Simulation summary

r²SCAN predicts that the (001) surface plane of monoclinic Ba$_{2}$BiSbO$_{6}$ (outermost layer a half-occupied layer of Bi, subsurface O) has a surface relaxation Δz of the outer Bi atoms (relative to the slab center, outward positive) of -0.22 angstrom. r²SCAN+rVV10 predicts that SbOF (Pnma) has an electron affinity of an isolated layer of 3.15 eV, a layer thickness z$_{max}$ − z$_{min}$ from atomic coordinates of 4.00 angstrom, an interlayer distance in the bulk crystal of 6.03 angstrom and a shortest interatomic distance between layers of 2.75 angstrom. HSE predicts that a random alloy of RuSi0.5Ge0.5 (P213) has a band gap from the valence band maximum to the conduction band edge near k = (0.3, 0.22, 0) of 0.68 eV and a band gap from the valence band maximum to the conduction band edge near k = (0.33, 0.1, 0) of 0.69 eV. r²SCAN+rVV10 predicts that the neutral point defect $\mathrm{V_{Mo}}$ in Mo$_{2}$Se$_{3}$S (P$\bar{6}$m2, No. 187) (1b site (0, 0, 0.5), under Mo-rich conditions) has an E$_{form}$ of 6.08 eV.